Calculations on TlAuS2 (Cmcm) (on the lattice of KAuS2) with PBE0 yield a computed bandgap energy of 2.13 eV.